Calculated properties

We ran PBE+D3(BJ) on the (11-20) surface of wurtzite CuCl [P63mc] (3.7 Å film) and found that its electron affinity is 3.2 eV.

When Co2NiSi6 [P-3m1, no. 164] is calculated with r2SCAN meta-GGA, the formation energy is -0.4 eV per atom.

We ran PBE+D3(BJ) on a sheet of WVS3Te [Pmn21, no. 31] (2 layers) (remark: doubtful) and found that its vacuum work function is 5.8 eV.

We ran DFT (PBE) on a gallium atom occupying an indium lattice site (Ga(In)) in a sheet of BiInSe3 (under -0.8% of biaxial strain in its plane, 1 in 7) (remark: doubtful) and found that its IP is 5.9 eV.

When a sheet of Hf2ZrSn3Se12 is calculated with revPBE, the mean density of states in a window of roughly ±0.4 eV centred on EF is 0.203 states/eV per atom.

We ran r2SCAN meta-GGA on GeSi3C3Sn [P3m1, no. 156] and found that its mean density of states in a window of roughly ±0.4 eV centred on EF is 0.092 states/eV per atom.

When BaSrSi2N4 [Cmc21, no. 36] is calculated with revPBE+D3(BJ) (remark: doubtful), the conduction-band effective mass is 0.45 mₑ.

When a sheet of Sb2Te3 (antimony tritelluride) [R-3m, no. 166] (1 layer) is calculated with r2SCAN+rVV10 (remark: doubtful: it includes the strain energy of another functional's geometry), the formation energy is -0.1 eV per atom.

We ran DFT-LDA on the (010) surface plane of Hf2V2CN3 [C2/m, no. 12] (6.1 Å film) and found that its mean density of states in a window of roughly ±0.2 eV centred on EF is 0.574 states/eV per atom.

When Ga5AlN6 [P31m, no. 157] is calculated with HSE06@PBE, the calculated maximum gap around the Fermi energy is 3.338 eV and the calculated energy separation between the highest filled and lowest empty states is 3.338 eV.

We ran DFT (PBE) on the (010) surface plane of Ta2O5 (tantalum(V) oxide) [Pmmn, no. 59] (19.7 Å film) and found that its average nearest-neighbour interatomic distance is 1.915 Å, its film thickness measured between the outermost atomic centers is 17.61 Å and its minimum interatomic distance is 1.866 Å.

When the (10-10) surface plane of La2Sn [P63/mmc, no. 194] (9.8 Å film) is calculated with DFT (PBE), the average nearest-neighbour interatomic distance is 3.182 Å, the film thickness measured between the outermost atomic centers is 8.011 Å and the minimum interatomic distance is 3.155 Å.